Calculated properties

With LAK on r2SCAN geometries, we obtain for an In atom (bonded to 6 O at 2.08 to 2.45 Å) in amorphous InGaZnO4 (cooled at 270 K/ps) (defect-free, quenched sample 5) (remark: such values missed their lab check, which had only other elements; a learned potential made the glass) a quadrupole coupling C_Q of ¹¹⁵In of -262 MHz.